orthorhombic Cr2GaS8Ti2 (space group Imm2, #44) / r2SCAN meta-GGA / states at the Fermi level per eV per atom of its element (Ga 4s) 0.013 / states at the Fermi level per eV per atom of its element (Ga 4p) 0.004 / states at the Fermi level per eV per atom of its element (Cr 3d) 0.011 / states at the Fermi level per eV per atom of its element (Ti 3d) 0.31 / states at the Fermi level per eV per atom of its element (S 3p) 0.015
orthorhombic Cu2GeTe3 (space group Imm2, #44) / r²SCAN+rVV10 / states at the Fermi level per eV per atom of its element (Cu 3d) 0.099 / states at the Fermi level per eV per atom of its element (Ge 4s) 0.054 / states at the Fermi level per eV per atom of its element (Ge 4p) 0.076 / states at the Fermi level per eV per atom of its element (Te 5s) 0.007 / states at the Fermi level per eV per atom of its element (Te 5p) 0.18
monoclinic AlLa2Zn2 (space group C2/m, #12) / r2SCAN meta-GGA / states at the Fermi level per eV per atom of its element (La 5d) 0.90 / states at the Fermi level per eV per atom of its element (La 4f) 0.093 / states at the Fermi level per eV per atom of its element (Zn 3d) 0.011 / states at the Fermi level per eV per atom of its element (Al 3p) 0.33
Rh3Bi12Cl2 (space group Fddd) / r²SCAN+rVV10 / states at the Fermi level per eV per atom of its element (Rh 4d) 0.094 / states at the Fermi level per eV per atom of its element (Bi 6s) 0.006 / states at the Fermi level per eV per atom of its element (Bi 6p) 0.083 / states at the Fermi level per eV per atom of its element (Cl 3p) 0.013
monoclinic CuMoPt4 (space group C2/m, #12) / r2SCAN meta-GGA / states at the Fermi level per eV per atom of its element (Mo 4d) 1.06 / states at the Fermi level per eV per atom of its element (Pt 5d) 0.52 / states at the Fermi level per eV per atom of its element (Cu 3d) 0.30
orthorhombic CuMn2Rh (space group Pmm2, #25) / r2SCAN meta-GGA / states at the Fermi level per eV per atom of its element (Mn 3d) 0.26 / states at the Fermi level per eV per atom of its element (Rh 4d) 0.48 / states at the Fermi level per eV per atom of its element (Cu 3d) 0.096
CaNiGeN (space group P4/nmm) / r2SCAN meta-GGA / states at the Fermi level per eV per atom of its element (Ca 3d) 0.092 / states at the Fermi level per eV per atom of its element (Ni 3d) 0.34 / states at the Fermi level per eV per atom of its element (Ge 4s) 0.046 / states at the Fermi level per eV per atom of its element (Ge 4p) 0.29 / states at the Fermi level per eV per atom of its element (N 2p) 0.19
Ni5Te (space group C2/m) / r2SCAN meta-GGA / states at the Fermi level per eV per atom of its element (Ni 3d) 0.99 / states at the Fermi level per eV per atom of its element (Te 5s) 0.087 / states at the Fermi level per eV per atom of its element (Te 5p) 0.28
HoTiGe (space group P4/nmm) / r2SCAN meta-GGA / states at the Fermi level per eV per atom of its element (Ho 5d) 0.51 / states at the Fermi level per eV per atom of its element (Ti 3d) 0.46 / states at the Fermi level per eV per atom of its element (Ge 4s) 0.004 / states at the Fermi level per eV per atom of its element (Ge 4p) 0.096
Y3Ni7Si4 (space group C2/m) / r2SCAN meta-GGA / states at the Fermi level per eV per atom of its element (Y 4d) 0.47 / states at the Fermi level per eV per atom of its element (Ni 3d) 0.51 / states at the Fermi level per eV per atom of its element (Si 3p) 0.41
tetragonal Ca2Ni3RhSi4 (space group P-4m2, #115) / r2SCAN meta-GGA / states at the Fermi level per eV per atom of its element (Ca 3d) 0.32 / states at the Fermi level per eV per atom of its element (Ni 3d) 0.35 / states at the Fermi level per eV per atom of its element (Rh 4d) 0.35 / states at the Fermi level per eV per atom of its element (Si 3p) 0.33
cubic Co4InSc (space group F-43m, #216) / r2SCAN meta-GGA / states at the Fermi level per eV per atom of its element (Sc 3d) 0.39 / states at the Fermi level per eV per atom of its element (Co 3d) 1.29 / states at the Fermi level per eV per atom of its element (In 5s) 0.015 / states at the Fermi level per eV per atom of its element (In 5p) 0.44
monoclinic Ga3La6Ru (space group P21/c, #14) / r2SCAN meta-GGA / states at the Fermi level per eV per atom of its element (La 5d) 0.64 / states at the Fermi level per eV per atom of its element (La 4f) 0.10 / states at the Fermi level per eV per atom of its element (Ru 4d) 0.32 / states at the Fermi level per eV per atom of its element (Ga 4s) 0.018 / states at the Fermi level per eV per atom of its element (Ga 4p) 0.63
orthorhombic CrMg14Zn (space group Amm2, #38) / r2SCAN meta-GGA / states at the Fermi level per eV per atom of its element (Cr 3d) 0.33 / states at the Fermi level per eV per atom of its element (Zn 3d) 0.004
monoclinic Al2InS6Sn (space group C2/c, #15) / r2SCAN meta-GGA / states at the Fermi level per eV per atom of its element (In 5s) 0.023 / states at the Fermi level per eV per atom of its element (In 5p) 0.009 / states at the Fermi level per eV per atom of its element (Al 3p) 0.056 / states at the Fermi level per eV per atom of its element (Sn 5s) 0.64 / states at the Fermi level per eV per atom of its element (Sn 5p) 0.041 / states at the Fermi level per eV per atom of its element (S 3p) 0.18
PdRhTe4 (space group P2/m) / r²SCAN+rVV10 / states at the Fermi level per eV per atom of its element (Pd 4d) 0.15 / states at the Fermi level per eV per atom of its element (Rh 4d) 0.21 / states at the Fermi level per eV per atom of its element (Te 5s) 0.016 / states at the Fermi level per eV per atom of its element (Te 5p) 0.36
orthorhombic Ir2La7Sn2 (space group Imm2, #44) / r2SCAN meta-GGA / states at the Fermi level per eV per atom of its element (La 5d) 1.06 / states at the Fermi level per eV per atom of its element (La 4f) 0.098 / states at the Fermi level per eV per atom of its element (Ir 5d) 0.26 / states at the Fermi level per eV per atom of its element (Sn 5s) 0.015 / states at the Fermi level per eV per atom of its element (Sn 5p) 0.24
monoclinic As2SeSn6Te3 (space group C2/m, #12) / r²SCAN+rVV10 / states at the Fermi level per eV per atom of its element (Sn 5s) 0.19 / states at the Fermi level per eV per atom of its element (Sn 5p) 0.19 / states at the Fermi level per eV per atom of its element (As 4s) 0.026 / states at the Fermi level per eV per atom of its element (As 4p) 0.55 / states at the Fermi level per eV per atom of its element (Te 5s) 0.019 / states at the Fermi level per eV per atom of its element (Te 5p) 0.42
tetragonal B2Ca2FeRu (space group P-4m2, #115) / r²SCAN+rVV10 / states at the Fermi level per eV per atom of its element (Ca 3d) 0.21 / states at the Fermi level per eV per atom of its element (Fe 3d) 0.73 / states at the Fermi level per eV per atom of its element (Ru 4d) 0.31 / states at the Fermi level per eV per atom of its element (B 2p) 0.15
tetragonal Fe7Mn (space group I4/mmm, #139) / r2SCAN meta-GGA / states at the Fermi level per eV per atom of its element (Mn 3d) 0.53 / states at the Fermi level per eV per atom of its element (Fe 3d) 0.59
cubic AlCa12Zn6 (space group Im-3, #204) / r2SCAN meta-GGA / states at the Fermi level per eV per atom of its element (Ca 3d) 0.41 / states at the Fermi level per eV per atom of its element (Zn 3d) 0.004 / states at the Fermi level per eV per atom of its element (Al 3p) 0.69
trigonal Ga2HfMgPd2 (space group P-3m1, #164) / r2SCAN meta-GGA / states at the Fermi level per eV per atom of its element (Hf 5d) 1.05 / states at the Fermi level per eV per atom of its element (Pd 4d) 0.27 / states at the Fermi level per eV per atom of its element (Ga 4s) 0.030 / states at the Fermi level per eV per atom of its element (Ga 4p) 0.45
orthorhombic Ag4AlCa (space group Cmmm, #65) / r2SCAN meta-GGA / states at the Fermi level per eV per atom of its element (Ca 3d) 0.51 / states at the Fermi level per eV per atom of its element (Ag 4d) 0.053 / states at the Fermi level per eV per atom of its element (Al 3p) 0.75
tetragonal B2CoV2 (space group P4/mbm, #127) / r2SCAN meta-GGA / states at the Fermi level per eV per atom of its element (V 3d) 0.68 / states at the Fermi level per eV per atom of its element (Co 3d) 0.27 / states at the Fermi level per eV per atom of its element (B 2p) 0.065